Simulation summary

Ca2BiO2(AsO4) [Cmc21], neutral Bi vacancy by r²SCAN => change of the net moment by a vacancy 1 μB
SrCaPb [Pnma], (001) surface by r²SCAN => surface energy 0.64 J/m2
ScPd2In2 [P-3m1] by r²SCAN => volume 19.9 Å³/atom
orthorhombic Ga3Th2Zn [No. 69], wavelength: 633, thickness: 10 by r2SCAN, from the optical spectrum => plasma energy of the free electrons 3.08 eV
orthorhombic As2MnMo [No. 31] by r²SCAN => shear modulus 81 GPa, Young's modulus 199 GPa
Pr2NdSi2 [P4/mbm] by r²SCAN (remark: 4f moments left out; the magnetic order is undecided) => net magnetic moment 0.15 μB/atom
Fe2CoPt5 [Pbam] by r²SCAN => energy of the cheapest swap of two unlike atoms 0.13 eV
trigonal BaMgO8Si2Sr2 [No. 164] by HSE => complexity factor of the electrons in HSE06 1, electron mass in HSE06, in the lightest direction 0.39 mₑ, electron mass in HSE06, in the heaviest direction 0.49 mₑ, least vertical distance from the electrons' band to the next, near its edge, in HSE06 0.60 eV, assured complexity factor of the electrons in HSE06 1, assured density-of-states mass of the electrons in HSE06 0.41 mₑ